Calculated properties

compound & symmetry & case & theory & remark & result \\
\hline
BiAsTeSe₂ & #160 & conduction-band electrons & HSE06 + spin-orbit coupling & - & maximum PF/τ at 300 K 3.3 ×10¹⁰ W/(m K² s); maximum PF/τ at 600 K 9.5 ×10¹⁰ W/(m K² s); maximum PF/τ at 900 K 23 ×10¹⁰ W/(m K² s) \\
BaAgGaF₆ & #149 & conduction-band electrons & r²SCAN + spin-orbit coupling & - & maximum PF/τ at 300 K 3.2 ×10¹⁰ W/(m K² s); maximum PF/τ at 600 K 8.8 ×10¹⁰ W/(m K² s); maximum PF/τ at 900 K 16 ×10¹⁰ W/(m K² s) \\
Ba2PtO3 & Immm & electrons & HSE06 + spin-orbit coupling & - & maximum PF/τ at 300 K 32 ×10¹⁰ W/(m K² s); maximum PF/τ at 600 K 75 ×10¹⁰ W/(m K² s); maximum PF/τ at 900 K 110 ×10¹⁰ W/(m K² s) \\
PtGeSe₄ & #12 & conduction-band electrons & r²SCAN + spin-orbit coupling & The undoped crystal's own electrons and holes change the coefficient by 10 μV/K or more up to 10¹⁸ per cm³ at 600 K and up to 10¹⁹ at 900 K, and the second set's often at heavier doping and lower temperature too. Those values, of which some even have their sign reversed, hang on the gap, and on giving electrons and holes the same relaxation time. r2SCAN usually makes a gap too narrow. HSE06 gives these bands a gap of 0.94 eV & maximum PF/τ at 300 K 28 ×10¹⁰ W/(m K² s); maximum PF/τ at 600 K 61 ×10¹⁰ W/(m K² s); maximum PF/τ at 900 K 77 ×10¹⁰ W/(m K² s) \\
Sr₂ScTaS₆ & #14 & mobile holes (h⁺) & r²SCAN + spin-orbit coupling & The undoped crystal's own electrons and holes change the coefficient by 10 μV/K or more up to 10¹⁸ per cm³ at 900 K, and the second set's often at heavier doping and lower temperature too. Those values hang on the gap, and on giving electrons and holes the same relaxation time. r2SCAN usually makes a gap too narrow. HSE06 gives these bands a gap of 1.62 eV & peak τ-scaled power factor σS²/τ at 300 K under the constraint abs(S) ≥ 100 μV K⁻¹ 4.7 ×10¹⁰ W/(m K² s) \\
Ba₃Sc₂O₅S & #123 & mobile holes (h⁺) & r²SCAN + spin-orbit coupling & - & peak τ-scaled power factor σS²/τ at 300 K under the constraint abs(S) ≥ 100 μV K⁻¹ 7.9 ×10¹⁰ W/(m K² s) \\
Ag₃PSe₄ & #121 & mobile holes (h⁺) & r²SCAN + spin-orbit coupling & The undoped crystal's own electrons and holes change the coefficient by 10 μV/K or more up to 10¹⁸ per cm³ at 600 K and up to 10¹⁹ at 900 K, and the second set's often at heavier doping and lower temperature too. Those values, of which some even have their sign reversed, hang on the gap, and on giving electrons and holes the same relaxation time. r2SCAN usually makes a gap too narrow. HSE06 gives these bands a gap of 1.29 eV & maximum PF/τ at 300 K 33 ×10¹⁰ W/(m K² s); maximum PF/τ at 600 K 65 ×10¹⁰ W/(m K² s); maximum PF/τ at 900 K 76 ×10¹⁰ W/(m K² s) \\
Sr₃SbBO₃ & #194 & conduction-band electrons & r²SCAN + spin-orbit coupling & - & maximum PF/τ at 300 K 14 ×10¹⁰ W/(m K² s); maximum PF/τ at 600 K 38 ×10¹⁰ W/(m K² s); maximum PF/τ at 900 K 54 ×10¹⁰ W/(m K² s) \\
CaCO₃ & #150 & mobile holes (h⁺) & HSE06 + spin-orbit coupling & - & maximum PF/τ at 300 K 22 ×10¹⁰ W/(m K² s); maximum PF/τ at 600 K 33 ×10¹⁰ W/(m K² s); maximum PF/τ at 900 K 33 ×10¹⁰ W/(m K² s) \\
Ca₃Lu₄O₉ & #146 & conduction-band electrons & r²SCAN + spin-orbit coupling & - & maximum PF/τ at 300 K 2.7 ×10¹⁰ W/(m K² s); maximum PF/τ at 600 K 7.3 ×10¹⁰ W/(m K² s); maximum PF/τ at 900 K 13 ×10¹⁰ W/(m K² s) \\
SrCuScSe₃ & #11 & mobile holes (h⁺) & HSE06 + spin-orbit coupling & - & maximum PF/τ at 300 K 8.7 ×10¹⁰ W/(m K² s); maximum PF/τ at 600 K 17 ×10¹⁰ W/(m K² s); maximum PF/τ at 900 K 24 ×10¹⁰ W/(m K² s) \\
m-MgB₁₂C₂ & - & conduction-band electrons & HSE06 + spin-orbit coupling & - & maximum PF/τ at 300 K 11 ×10¹⁰ W/(m K² s); maximum PF/τ at 600 K 35 ×10¹⁰ W/(m K² s); maximum PF/τ at 900 K 64 ×10¹⁰ W/(m K² s) \\
Mg₂ScNbN₄ & #10 & mobile holes (h⁺) & r²SCAN + spin-orbit coupling & The undoped crystal's own electrons and holes change the coefficient by 10 μV/K or more up to 10¹⁸ per cm³ at 600 K and up to 10¹⁹ at 900 K, and the second set's often at heavier doping and lower temperature too. Those values, of which some even have their sign reversed, hang on the gap, and on giving electrons and holes the same relaxation time. r2SCAN usually makes a gap too narrow. HSE06 gives these bands a gap of 1.08 eV & peak τ-scaled power factor σS²/τ at 300 K under the constraint abs(S) ≥ 100 μV K⁻¹ 16 ×10¹⁰ W/(m K² s) \\
DyRh3C & Pm-3m & holes & r²SCAN + spin-orbit coupling & The undoped crystal's own electrons and holes change the coefficient by 10 μV/K or more up to 10²⁰ per cm³ at 300 K, up to 10²⁰ at 600 K and up to 10²¹ at 900 K, and the second set's often at heavier doping and lower temperature too. Those values, of which some even have their sign reversed, hang on the overlap, and on giving electrons and holes the same relaxation time. r2SCAN can close a real gap. In the DFT code and without spin-orbit coupling, HSE06 gives these bands no gap & maximum PF/τ at 300 K 2.3 ×10¹⁰ W/(m K² s); maximum PF/τ at 600 K 5.2 ×10¹⁰ W/(m K² s); maximum PF/τ at 900 K 7.6 ×10¹⁰ W/(m K² s) \\
Ag₅(PO₄)Se & #129 & conduction-band electrons & HSE06 + spin-orbit coupling & - & maximum PF/τ at 300 K 2.2 ×10¹⁰ W/(m K² s); maximum PF/τ at 600 K 6.1 ×10¹⁰ W/(m K² s); maximum PF/τ at 900 K 11 ×10¹⁰ W/(m K² s) \\
K2Sn2O3 & I213 & electrons & r²SCAN + spin-orbit coupling & - & maximum PF/τ at 300 K 11 ×10¹⁰ W/(m K² s); maximum PF/τ at 600 K 34 ×10¹⁰ W/(m K² s); maximum PF/τ at 900 K 56 ×10¹⁰ W/(m K² s) \\